Calculated properties

Se on N's site in wurtzite GaN (P63mc) (charge +1) was studied in HSE06, where its distance from Se to Ga (the 3 nearest Ga) equals 2.29 Å, its stretching force constant between Se and Ga (the 3 nearest Ga) equals 10.1 eV/Å², its distance from Se to Ga (the 4th nearest Ga) equals 2.33 Å and its stretching force constant between Se and Ga (the 4th nearest Ga) equals 8.4 eV/Å².